Simulation summary

compound & space group & theory & result \\
\hline
Nb$_{5}$Si$_{2}$Sb & I4/mcm, No. 140 & r2SCAN & ρλ figure of merit along the worst transport axis 15.7 ×10⁻¹⁶ Ω m² \\
RbGeH$_{3}$ & P2$_{1}$/m, No. 11 & r2SCAN & nearest-neighbour bond length d(Ge–H) 1.59 Å; nearest-neighbour bond length d(Rb–H) 3.00 Å \\
heidornite (Na$_{2}$Ca$_{3}$B$_{5}$O$_{8}$(SO$_{4}$)$_{2}$(OH)$_{2}$Cl) & - & r2SCAN & mean Bader atomic volume of oxygen 14.8 Å³ \\
Ba$_{2}$Zn$_{4}$Ga$_{3}$Si & P$\bar{4}$m2, No. 115 & r2SCAN & N(E$_{F}$) 0.44 per eV per atom \\
Cs$_{4}$NiP$_{2}$S$_{8}$ & P$\bar{1}$, No. 2 & r²SCAN+rVV10 & electron effective mass 4.60 mₑ \\
Sr2CoHfO6 & P4/mmm & r²SCAN+U & magnitude of the Co spin magnetic moment with spin-orbit coupling 2.49 Bohr magnetons; net spin moment with SOC 3.00 μB per formula unit \\
Hf$_{2}$Ni$_{3}$Ag & P4mm, No. 99 & r2SCAN & unscreened Drude plasma energy 4.10 eV; unscreened plasma energy (minimum over polarisation directions) 3.21 eV; energy of the lowest-lying plasmon 12.90 eV; percentage of solar radiation absorbed by an opaque slab 51 %; VLT (10 nm film) 30 %; width of the hyperbolic frequency range 0.00 eV \\
NaCoBr$_{3}$ & Ama2, No. 40 & HSE06 & theoretical E$_{g}$ (direct) 4.01 eV \\
NbCoAl & P$\bar{6}$2m, No. 189 & r2SCAN & percentage of solar radiation absorbed by an opaque slab 42 %; VLT (10 nm film) 14 %; width of the hyperbolic frequency range 0.00 eV; absorptive part ε$_{2}$ of the interband dielectric function averaged from 800 to 2500 nm 30 \\
La$_{2}$MgSb$_{4}$ & P$\bar{4}$m2, No. 115 & r²SCAN+rVV10 & magnitude of the Mg quadrupole coupling constant 3.11 MHz; frequency of the uppermost Mg NQR line 0.934 MHz \\
Rb$_{2}$CaBe$_{2}$Se$_{4}$ & C2/m, No. 12 & r²SCAN+rVV10 & electron density-of-states effective mass 0.63 mₑ; CB effective density of states at 300 K 1.2e+19 cm⁻³; E$_{CB2}$ − E$_{CB1}$ 0.18 eV; effective mass of holes 0.86 mₑ; valence-band density-of-states effective mass 2.2 mₑ; effective density of states at the valence band edge at 300 K 8.3e+19 cm⁻³ \\
CsKTe5 & Cm & r²SCAN+rVV10 & per-atom electron population of the occupied Te(5p) states 4.3; centroid of the occupied Te 5p PDOS (E$_{VBM}$ = 0) -2.54 eV \\
SrMg$_{2}$CrN$_{4}$ & Pmn2$_{1}$, No. 31 & r2SCAN & distance to the convex hull 43 meV atom⁻¹; cohesive energy 4.39 eV/atom; mass per unit volume 3.72 g/cm3 \\
PbInO(AsO4) & C2/c & r2SCAN & formation energy per atom -1.6 eV/atom \\
Mn$_{3}$Cr$_{3}$Sb$_{2}$O$_{16}$ & Cm, No. 8 & r²SCAN+U & per-atom electron population of the occupied Mn(3d) states 4.8; centroid of the occupied Mn 3d PDOS (E$_{VBM}$ = 0) -4.66 eV; per-atom electron population of the occupied Cr(3d) states 4.0; centroid of the occupied Cr 3d PDOS (E$_{VBM}$ = 0) -2.62 eV; per-atom electron population of the occupied Sb(5s) states 0.7; centroid of the occupied Sb 5s PDOS (E$_{VBM}$ = 0) -8.91 eV \\
Y$_{3}$GaAl$_{2}$ & P$\bar{3}$m1, No. 164 & r2SCAN & per-atom electron population of the occupied Al(3p) states 2.1; mean energy of the filled aluminum 3p states measured from the Fermi level -2.29 eV \\
Ru$_{2}$Ga$_{13}$ & P$\bar{1}$, No. 2 & r2SCAN & atomic volume 17 Å3/atom \\
In$_{5}$Sn$_{4}$Bi & P4/mmm, No. 123 & r2SCAN & per-atom electron population of the occupied In(5s) states 1.4; mean energy of the filled indium 5s states measured from the Fermi level -4.39 eV; per-atom electron population of the occupied In(5p) states 1.6; mean energy of the filled indium 5p states measured from the Fermi level -4.07 eV; per-atom electron population of the occupied Sn(5s) states 1.6; mean energy of the filled tin 5s states measured from the Fermi level -6.48 eV \\
CaAgBiCl$_{6}$ & P$\bar{3}$1c, No. 163 & r²SCAN+rVV10 & magnitude of the Cl quadrupole coupling constant 18.8 MHz; frequency of the uppermost Cl NQR line 10.3 MHz \\
Mn4Co8Ga3Ge & R-3m & r2SCAN & per-atom electron population of the occupied Ga(4p) states 2.7; mean energy of the filled gallium 4p states measured from the Fermi level -3.71 eV; per-atom electron population of the occupied Ge(4s) states 1.4; mean energy of the filled germanium 4s states measured from the Fermi level -9.92 eV; per-atom electron population of the occupied Ge(4p) states 3.2; mean energy of the filled germanium 4p states measured from the Fermi level -4.51 eV \\
C$_{11}$H$_{15}$CrN$_{2}$O$_{10}$ & C2/c, No. 15 & r²SCAN+rVV10 & energy separation to the next valence band of the same spin 0.10 eV \\
NaMnO2 & Pmmn & r²SCAN+U & elastic constant C$_{44}$ 58.5 GPa; elastic constant C$_{55}$ 80.8 GPa; elastic constant C$_{66}$ 54.2 GPa \\
SrCaTc2O8 & I-4 & r²SCAN shifted to the HSE06 gap & n$_{o}$(589 nm) 2.32; n (E ∥ c, λ = 589 nm) 2.35 \\
SrCaHgP2 & Cmc21 & r²SCAN+rVV10 & atomic volume 24 Å3/atom \\